Computed values

Ba2HgSbBi [Cmc21] by HSE06 => calculated widest gap near the Fermi level 0.305 eV, calculated gap between filled and empty levels 0.305 eV
GePTe$_3$ [P2$_1$/m] by r2SCAN+rVV10 => mean distance from P to its 6 nearest neighbours 2.817 Å
La2Ag4ZnAl3 [C222], Si substituting for Al (4-fold site), 1 in 9 by r2SCAN => lattice constant a 6.347 Å, lattice constant b 6.385 Å, lattice constant c 10.45 Å, mean distance from the doped site to its 4 nearest neighbours 2.571 Å, change in volume per atom -0.631 %
HgZn$_2$Te$_3$ [Cm], Se$_{\mathrm{Te}}$ defect (site 1 of 6), site fraction 1/18 by HSE06 => calculated widest gap near the Fermi level 1.257 eV, calculated gap between filled and empty levels 1.257 eV
Pd$_6$InBi$_2$, (10-10) film, thickness: approx. 13 Å, indexing: ordered cell, substitution: Ag for outermost Pd by PBEsol => work function 4.32 eV
Bi3Sb3S4Te5 [P1] by SCAN => electron effective mass 0.20 electron masses
SrCF [C2/m], (010)-oriented surface, film thickness 8.1 Å by HSE06 => mean distance to the nearest neighbour 2.008 Å, distance between the film's outermost nuclei 6.211 Å, shortest distance between two atoms 1.245 Å
Ce$_2$N$_2$Se [P$\bar{3}$m1], (10$\bar{1}$1)-oriented surface, film thickness 12.1 Å by HSE06 => ionization energy 2.92 eV
BaInGa$_2$Ge [C2], (100)-oriented surface, film thickness 9.7 Å by PBEsol => work function 3.58 eV
WSi$_4$C$_5$ [R3m], P$_{\mathrm{Si}}$ defect (site 4 of 4), site fraction 1/16 by optPBE-vdW (remark: doubtful: the cells may differ in a second way, such as a distortion that only some of them made, so their differences needn't come from the stated change) => density of states within about 0.4 eV of the Fermi level 0.223 states/eV per atom
NaCrSe$_2$ [P$\bar{3}$m1], Ni$_{\mathrm{Cr}}$ defect, site fraction 1/9 by r2SCAN+rVV10 => net spin moment of the cell 25 μB, largest spin moment on one atom 3.060 μB
Nb6WRh [Pm-3] by WC => density of states within about 0.4 eV of the Fermi level 1.032 states/eV per atom
low-cristobalite BeF$_2$, (001)-oriented surface, film thickness 5.0 Å by SevenNet-l3i5+D3(BJ) (machine-learned potential) => surface energy 0.86 J/m²
ordered Mg$_{0.375}$Zn$_{0.625}$O [Pm] by PBEsol => formation energy -1.94 eV per atom
Mg2Y3In [P4/mmm], (110) surface, 5.3 Å film by r2SCAN => density of states within about 0.2 eV of the Fermi level 1.406 states/eV per atom
YRhBC [P4/nmm], O substituting for C, 1 in 8 by HSE06 => density of states within about 0.4 eV of the Fermi level 0.256 states/eV per atom
In$_6$O [R$\bar{3}$m] by WC (remark: doubtful) => density of states within about 0.4 eV of the Fermi level 0.378 states/eV per atom
In$_6$PAs$_5$ [Cm] by r2SCAN (remark: doubtful: the gap is so narrow that the bands may be inverted) => electron effective mass 0.02 electron masses
MoPt9In2 [P4/mmm], Zn substituting for Pt (site 3 of 4), 1 in 18 by r2SCAN => lattice constant a 3.996 Å, lattice constant c 11.89 Å, mean distance from the doped site to its 12 nearest neighbours 2.818 Å, change in volume per atom -0.311 %
Ba8Zn3HgO12 [P1] by r2SCAN => electron effective mass 0.68 electron masses
In4Ga2TeSe5 [P3m1], Ge substituting for Ga (next to 1 In and 3 Se), 1 in 6 by PBEsol+D3 (remark: doubtful) => net spin moment of the cell 0.250 μB, largest spin moment on one atom 0.031 μB
HFeO$_2$ [P1], O$_{\mathrm{i}}$ (q = 0) defect, 32-site supercell by r2SCAN+rVV10 => largest shift of a host atom 0.759 Å
BaIr$_2$ [P4$_3$32], (001)-oriented surface, film thickness 5.0 Å by r2SCAN => density of states within about 0.2 eV of the Fermi level 0.857 states/eV per atom
RbK₂P [Fm3̄m], (110) slab, 14.0 Å slab by HSE06 => electron affinity 1.91 eV
SnGe11 [P31m], neutral Ge vacancy (site 5 of 5), 36-atom cell, Ge-rich by LDA (remark: doubtful: it includes the strain energy of another functional's geometry) => formation energy 2.47 eV
Mg$_2$MnCl$_6$, sheet by PBEsol => electron affinity 4.42 eV
Y$_2$SnN [P6$_3$/mmc] by PET-OMat-S (machine-learned potential) (remark: without LO-TO splitting) => highest zone-center phonon 410 cm⁻¹
MnIrCoAl [F$\bar{4}$3m], (110)-oriented surface, film thickness 8.3 Å by r2SCAN => magnetic moment 1.25 μB per atom
GaGe$_2$Bi [I$\bar{4}$2d], (110)-oriented surface, film thickness 4.2 Å by r2SCAN => density of states within about 0.2 eV of the Fermi level 0.261 states/eV per atom
Mg$_2$HgS$_3$ [Fdd2], Ga$_{\mathrm{Hg}}$ defect, site fraction 1/4 by HSE06 (remark: doubtful: it includes the strain energy of another functional's geometry) => substitution energy 0.30 eV
Fe$_3$Al$_5$ [P4/mmm], (110)-oriented surface, film thickness 10.4 Å by PBEsol => calculated band gap 0.00 eV
In$_2$Sn$_7$ [P$\bar{3}$1m] by HSEsol => calculated band gap 0.00 eV